Computed values

At the PBEsol on r2SCAN+rVV10 geometries level, a Pca2_1 HfO₂ (001) slab in vacuum (6 cation layers) (polar axis c, 1×2 cell, with 2 × (OH⁻ added on the positive face and H⁺ added on the negative face), doped with 1 Al for Hf and 1 interstitial H per 52 Å² cell, dopants in the middle layers) (remark: not checked against measurements; sensitive to the arrangement of H; its sign can depend on which middle layer the dopants took) shows a dopant-induced shift in the vacuum-level step ΔE_vac (P+ surface minus P− surface) of 0.08 eV. At the r2SCAN+rVV10 level, Be-alloyed rock-salt MgO containing 2 Be in place of Mg per 16 formula units (lowest arrangement found, stress-free, space group Cc, pseudocubic axes a ≤ b ≤ c) (remark: this method missed its lab check) shows a soft-mode frequency along the a axis of 410 cm-1, a soft-mode frequency along the b axis of 364 cm-1, a frequency of the soft mode polarized along c of 368 cm-1, a ratio of the soft-mode dielectric strength to the ionic permittivity along a of 0.32, a relative weight of the soft mode in the phonon part of the permittivity (E ∥ b) of 0.13 and a relative contribution of the soft mode to the lattice dielectric constant along c of 0.14. According to r2SCAN with semicore states, an O atom (bonded to 2 In and 1 Zn at 1.98 to 2.10 Å) in a-InGaZnO₄ at a low density of 5.53 g/cm³ (defect-free quenched configuration #7) (remark: such values missed their lab check; a learned potential made the glass) has a C_Q(¹⁷O) of 4.80 MHz. At the RPBE//rev-vdW-DF2 level, the reaction O2* → 2 O* on Ru(0001) precovered with 2.5 acac per nm² (1.59 nm² cell, acac: acetylacetonate) (remark: an adsorbed state may be short-lived; the barrier may be far too high, as the top wasn't joined to the reactant; no saddle, as the path falls straight to the products; the top lies below the separated reactants or products) shows a barrier along the proposed path, relative to the adsorbed reactant of -0.12 eV. According to rev-vdW-DF2, Al(CH3)2Br adsorbed on Al-terminated Al3Ta(110) has a change in zero-point vibrational energy (ZPVE) upon adsorption of 0.01 eV, a sum of net atomic Bader charges over the adsorbate of -0.85 e, an adsorption-induced work function change at a coverage of one adsorbate per 1.4 nm² of 0.10 eV and a largest harmonic frequency of the adsorbed species of 3003 cm-1. At the r2SCAN+rVV10 on rev-vdW-DF2 geometries level, an ordered monolayer of the aminosilane C10H17NSi (O-H* + R-SiMe2(NMe2) → O-SiMe2R* + HNMe2, R = phenyl) on α-quartz SiO₂(0001) with a surface concentration of geminal silanols of 9.7 × 10¹⁴ cm⁻² (molecules packed at 2.44 per nm², 2 to a cell) (remark: this kind of calculation missed its lab check; such changes were mostly too negative) shows a ΔΦ (vacuum level shift, no band bending) of -1.01 eV. According to rev-vdW-DF2, the reaction Ti(N(CH3)2)4(g) + 3/2 [Al(N(CH3)2)3]2(g) → Al3Ti(s) + 13 CH3NCH2(g) + 13/2 H2(g) (remark: this method missed its lab check, putting depositions too far uphill) has a reaction energy from total electronic energies of 20.90 eV, a ΔG at 200 °C with each gas at 1 bar of 6.21 eV, a ΔG at 300 °C with each gas at 1 bar of 3.65 eV and a ΔG at 400 °C with each gas at 1 bar of 1.07 eV. At the transition-state theory on optB88-vdW//r2SCAN+rVV10 level, HfCl4 adsorbed on a full inhibitor layer of trimethylamine (bound by NMe3 → C3H8N* + ½ H2; 3.4 per nm²) on clean (110) facet of W (1.48 nm² slab cell, gas phase at 10 Pa) (remark: not checked against measurements; it binds more strongly between the inhibitors; rates may be too high at low temperature; with estimated vibrations) shows a log10 of the equilibrium fractional coverage by the intact molecule at 250 °C, ignoring reactions of -8.1. At the rev-vdW-DF2 level, the reaction Pt(CH2)* → Pt* + CH2* on Pt(111) (remark: this method missed its lab check) shows an E_TS − E_IS, with the adsorbed reactant as initial state of 0.74 eV. At the DFT (r2SCAN) level, fluorine at the Σ9 (221)[11̄0] symmetric tilt grain boundary in fcc iridium (0.89 nm² per solute atom) (remark: only its sign was checked against measurements) shows a change in ideal work of separation per segregant atom, Rice-Wang thermodynamic model, segregant remaining at its as-fractured site (negative if embrittling) of -1.94 eV and a work of separation with solute minus that without, per area (solute not moved to another surface site after cleavage) of -0.35 J m⁻². According to DD-r2SCAN, Te at the O position in m-HfO₂ (O site with 3 Hf ligands, mean bond length 2.08 Å, net spin moment 0 μB when the charge is +2 and 1 μB when it is +1) (remark: it has rearranged away from the named sites; one charge is never the lowest (negative U)) has a mass-weighted atomic displacement between the relaxed +2 and +1 charge states of 5.91 amu^½ Å and a maximum displacement of any atom between the q = +2 and q = +1 geometries of 0.37 Å. According to BEEF-vdW on rev-vdW-DF2 geometries, an ordered monolayer of the thiol C4H10S (R-SH → RS* + ½ H2, R = butyl) on clean Ag(111) single-crystal surface (molecules packed at 5.56 per nm², 2 to a cell) (remark: not checked against measurements) has a work function of the bare surface of 4.65 eV. According to DFT (r2SCAN), a complex of Sn on a lattice site and N on a lattice site in Si (trigonal C_3v center, charge q = +1) (remark: may depend on the cell's size and k-points) has an interatomic distance d_N–Si from the defect N, averaged over 3 adjacent Si atoms of 1.958 Å and a total spin magnetic moment of 0 μ_B. According to r2SCAN ΔSCF on r2SCAN+rVV10 geometries, a C atom (bonded to 2 H and 2 C; one of 2 alike) of intact adsorbed BuSH on clean TiN(100) surface (surface coverage 0.86 nm⁻²) (remark: not checked against measurements) has an initial-state part of the C 1s shift (relative to C bonded to 2 H and 2 C in gaseous BuSH, 1.52 and 1.53 Å from its heavy neighbours, after adding the adsorbate-free surface's work function) of 0.36 eV. According to DD-PBE0, interstitial O in amorphous In-Ga-Zn oxide (In:Ga:Zn = 4:1:1) (at a site where it rests at charge 0 as a peroxide ion, with O bonded to Zn at 2.01 Å, In at 2.21 Å, In at 2.65 Å, and O bonded to In at 2.20 Å, In at 2.26 Å, Fermi level at the conduction band minimum, against ½O2) (remark: a learned potential made the glass; not checked against measurements, and a related check on crystals missed; a single hole may be bound too weakly; one site in one model; includes a lasting rearrangement of the glass) has an E_f (q = -1) of 0.07 eV. According to ωB97M-V//PBE0-D3(BJ), the gas-phase reaction GeH(NMe2)3 → GeH(NMe2)2 + NMe2 (remark: not checked against measurements) has a bond dissociation energy at 298 K (as an enthalpy) of 305.2 kJ mol⁻¹, a reaction Gibbs free energy at 298 K and 1 bar of 244 kJ mol⁻¹, a reaction Gibbs free energy at 500 K and 1 bar of 201 kJ mol⁻¹ and a reaction Gibbs free energy at 700 K and 1 bar of 159 kJ mol⁻¹. At the RPBE level, a 6-atom Al cluster on bare WC(0001), ending in W (unreacted with the surface) (remark: the same calculation in r2SCAN+rVV10 missed its lab check; a much lower form may have been missed; a larger cell may hold a lower, longer shape; the heaped form may be barely stable, or a saddle) shows an energy of the heaped or upright form less the flat-lying form of 2.87 eV. According to DFT (r2SCAN), a complex of a H interstitial defect and a C self-interstitial in 4H-SiC (4H polytype, charge 0, Cs symmetry, local vibrational mode: the highest of 7, mainly a stretch of C-H) has a harmonic frequency shift on replacing the defect's hydrogen with deuterium of -783.2 cm-1, a harmonic H/D frequency ratio with the defect's H replaced by D of 1.367 and a change in harmonic wavenumber when the defect's carbon-12 atom is replaced by carbon-13 of -7.5 cm-1. At the ωB97M-V/C-PCM//B3LYP-D4 level, the reaction HF + SiF₃(SiH₃) → SiF₄ + SiH₄ in aqueous solution (purely implicit solvation in pure water, undissociated molecules at 1 M) (remark: checked against only a few measurements) shows a change in Gibbs energy on reaction at 25 °C of -133.7 kJ mol⁻¹. At the CCSD(T)//ωB97X-D3(BJ) level, the gas-phase dissociation OsH2 → OsH + H (remark: not checked against measurements) shows a bond dissociation energy (BDE) at 0 K of 2.77 eV. At the a collision-limit estimate on PBE0-D3(BJ) level, the gas-phase reaction Si(OMe)3(O2CH) → Si(OMe)3 + O2CH (remark: not checked against measurements) shows a log10 of an upper bound on the high-pressure rate constant in s⁻¹ at 200 °C of -35.9, a log10 of an upper bound on the high-pressure rate constant in s⁻¹ at 300 °C of -26.2 and a log10 of an upper bound on the high-pressure rate constant in s⁻¹ at 400 °C of -19.5. According to rev-vdW-DF2, the fragmentation Ta(CH₃)₂(NH₃)Cl₂(a) → Ta(CH₃)(NH₃)Cl₂(a) + CH₃(a) on (101̄1)-oriented ε-TaN with nitrogen termination has a length of the breaking Ta-C bond in the transition state of 3.29 Å, a transition-state imaginary-mode wavenumber with immobile slab atoms, sign dropped of 142 cm-1, a q_Bader(ads) at the TS of -0.51 e and a ZPE correction to E_a,fwd of -0.03 eV. According to B2GP-PLYP-D3(BJ)//ωB97X-D3(BJ), the removal of one fluorine atom from an isolated HfF(NH₃) molecule to leave Hf(NH₃) (remark: not checked against measurements) has a bond dissociation energy (BDE) at 0 K of 7.23 eV. According to DFT (r2SCAN), an O atom (bonded to 1 In, 1 Ga and 1 Zn; 2.94 Å from the defect) at interstitial H (charge -1; as H on metal; nearest metals Ga at 1.6 Å, Ga at 2.4 Å, Zn at 2.4 Å, Ga at 2.8 Å and Zn at 2.9 Å) in amorphous In-Ga-Zn oxide (In:Ga:Zn = 1:3:2) (remark: such values missed their lab check; a learned potential made the glass; usually not the lowest form at this charge; includes a lasting rearrangement of the glass) has a C_Q(¹⁷O) of 5.32 MHz and a η_Q of 0.48. At the DFT (r2SCAN) level, Sb at the Al position in Al3 N4 Y1 [Cm] (atomically ordered alloy, substitution at the 2a Wyckoff site, 4 neighbouring N atoms, average site–N distance 1.96 Å) shows a d_NN(Sb–N) at q = +1 of 2.07 Å, a displacement of Sb from the lattice site in charge state +1 of 0.07 Å, a d_NN(Sb–N) at q = 0 of 2.10 Å, a displacement of Sb from the lattice site in charge state 0 of 0.17 Å, a d_NN(Sb–N) at q = -2 of 2.24 Å and a displacement of Sb from the lattice site in charge state -2 of 0.49 Å. At the binary-encounter-Bethe (BEB) theory on Hartree-Fock orbitals with an ωB97M-V threshold level, gaseous TaF5(NMe3) (name: pentafluoro(trimethylamine)tantalum) (remark: not checked against measurements; Hartree-Fock's electronic state may differ from DFT's) shows a σ_ion (total, electron impact, 12 eV) of 0.0492 Å², a σ_ion (total, electron impact, 15 eV) of 0.311 Å², a σ_ion (total, electron impact, 20 eV) of 2.35 Å², a σ_ion (total, electron impact, 30 eV) of 7.85 Å², a σ_ion (total, electron impact, 50 eV) of 13.7 Å² and a σ_ion (total, electron impact, 70 eV) of 15.9 Å². According to RPBE, Mg at the Si position in Si2 Ti1 [Fddd] (a < b < c) (remark: not checked against measurements) has a relative formation energy of Mg (most stable site = 0) under extreme Ti-rich conditions, at which a native defect forms at no energy cost of 0.00 eV, a relative formation energy of Mg (most stable site = 0) under extreme Si-rich conditions, at which a native defect forms at no energy cost of 2.95 eV and a relative formation energy of Mg (most stable site = 0) at chemical potentials midway between the two limits of 0.43 eV. At the transition-state theory on r2SCAN+rVV10 level, the reaction Mo(cht)(CO)3 → Mo(cht)(CO)3* (between the inhibitors; Mo(cht)(CO)3 = tricarbonyl(cycloheptatriene)molybdenum) at a full inhibitor layer of trimethoxy(propyl)silane (bound by Si(nPr)(OMe)3 → SiC5H13O2* + CH2O* + ½ H2; 2.0 per nm²) on clean (110) facet of Mo (1.54 nm² slab cell, gas phase at 10 Pa) (remark: not checked against measurements; from a constrained structure, not a true saddle; the inhibitors move aside, over an unknown barrier; the top may be a constrained point on the way into the layer; with estimated vibrations) shows a log10 of the site-normalized net reaction rate in s⁻¹ at 150 °C, with competing channels neglected of -4.4, a log10 of the site-normalized net reaction rate in s⁻¹ at 250 °C, with competing channels neglected of -4.4 and a log10 of the site-normalized net reaction rate in s⁻¹ at 350 °C, with competing channels neglected of -4.4. According to PW6B95-D3(BJ)//ωB97X-D3(BJ), the gas-phase silylation Cu(iPr-amd) + Si2H6 → Cu(SiH3) + SiH3N(C(CH3)(NCH(CH3)2))(CH(CH3)2) (iPr-amd: N,N'-diisopropylacetamidinate) (remark: not checked against measurements) has a ΔH of reaction at 298 K of -54.5 kJ mol⁻¹. At the r2SCAN+rVV10 level, t-Hf₀.₅Zr₀.₅O₂:Sr (P42/nmc) with 6.25% Sr on the cation sublattice and 3.12% charge-compensating V_O on the O sublattice (epitaxially strained to the (001) plane of the polar phase at -2% biaxial strain, in its own lowest-energy orientation, single Hf₁₅Zr₁₅Sr₂O₆₂ SQS) (remark: this method missed its lab check; the tetragonal cell is distorted, and is tetragonal only on average) shows an average clamped static dielectric constant of 29.2, a static ε_r normal to the film (constant strain, C_4 axis along the film normal) of 27.2, a lowest principal static dielectric constant at constant strain of 23.8, a second-largest principal static permittivity at constant strain of 28.7 and a largest principal static dielectric constant at fixed strain of 35.0. At the r2SCAN+rVV10 on rev-vdW-DF2 geometries level, an ordered monolayer of the amine C18H39N (R-NH2 → RNH2*, R = octadecyl) on clean Cu(111) single-crystal surface (molecules packed at 4.55 per nm², 1 to a cell) (remark: not checked against measurements) shows a monolayer formation energy per molecule from the uncoated substrate and the vapor (negative values favorable) of -2.18 eV and a work function of the bare surface of 4.96 eV. According to PBEsol on r2SCAN geometries, the twin lamella three spacings thick on (111) in Ga1 P1 [F4̄3m] (upper and lower faces combined) (remark: not checked against measurements) has a planar fault energy of 32.7 mJ/m².